Computed values

- titanium disilicide [Fddd], interstitial I atom, most stable site, I takes a site of Si and pushes that atom out, I next to 5 Ti and 10 Si, host Si displaced off the lattice sites, I taken from HI with release of H2: r2SCAN meta-GGA (remark: not checked against measurements; the small cell strains the interstitial, raising its energy) solution energy (without zero-point energy) 4.91 eV, solution energy (with zero-point energy) 4.93 eV
- niobium disilicide [P6_222], substitutional W impurity at the Nb site, rich limits set by the pure elements or spontaneous vacancies, ignoring other compounds: optB86b-vdW on r²SCAN geometries (remark: not checked against measurements) solution energy (Nb-rich, W from bulk W) 0.84 eV, solution energy (Si-rich, W from bulk W) -0.76 eV
- gaseous Ta(NtBu)(OH), name: (tert-butylimido)(hydroxo)tantalum: binary-encounter-Bethe (BEB) theory on G0W0 levels//ωB97X-D3(BJ) (remark: not checked against measurements; spin-contaminated) total electron-impact ionization cross section at 8 eV 0.515 Å², total electron-impact ionization cross section at 10 eV 1.45 Å², total electron-impact ionization cross section at 12 eV 2.62 Å², total electron-impact ionization cross section at 15 eV 5.18 Å², total electron-impact ionization cross section at 20 eV 10.0 Å², total electron-impact ionization cross section at 30 eV 16.5 Å²
- titanium diboride [P6/mmm], In dissolved, rich limits set by the pure elements or spontaneous vacancies, ignoring other compounds: optB86b-vdW on r²SCAN geometries (remark: the same calculation in r2SCAN missed its lab check; may not be converged with the cell's size; this route is in doubt) equilibrium activation energy of diffusion by Ti vacancies, from its most stable site (Ti-rich) 10.63 eV, equilibrium activation energy of diffusion by Ti vacancies, from its most stable site (B-rich) 7.34 eV
- β-Si3N4(0001) with 6.0 NH2/nm² and 6.0 NH/nm², band of the skeletal bend at C bonded to three C and Ru (mixed with the C-C stretch of CH2 bonded to two C; antisymmetric Ru-C stretch of CH bonded to two C and Ru; the lower in wavenumber of 2 such; one mode per cell) at the reacting site after the step N-H* + Ru(EtCp)(dmpd) → N-Ru(EtCp)* + Hdmpd (dmpd = 2,4-dimethylpentadienyl), 1.5 nm² cell: rev-vdW-DF2 (remark: such values missed their lab check in r2SCAN+rVV10; the product may have lower forms) harmonic wavenumber 580 cm-1
- 2H-tungsten(IV) selenide, substitutional Cl impurity at the Se site, net spin 0 μB at charge +1 and 1 μB at charge 0: HSE06 hybrid DFT (remark: such barriers missed their lab check, and real ones can be far lower) classical capture barrier from the configuration-coordinate curves (hole capture at charge 0) 0.73 eV
- O-vacancy defect close to the Al2O3-on-GaAs(001) interface (GaAs termination: As), 1.8 Å into the amorphous Al2O3 from interface 1, the upper As-terminated (001) face of GaAs against Al2O3, total charge 0, reaction: the O vacancy + H2 → 2 H on its cations: RPBE (remark: one path at one site in one model; not checked against measurements) reaction energy (final less initial state) -0.31 eV
- quartz-type germanium(IV) oxide, Y–N defect pair (Y(Ge)–N(O)), in its lowest form at each charge: HSE06 hybrid DFT (remark: the pair may not be bound; energies and stresses disagree on it; not checked against measurements) pressure coefficient of the transition level's height above the valence band (-1/-2) -107 meV/GPa, pressure coefficient of the transition level's depth below the conduction band (-1/-2) 163 meV/GPa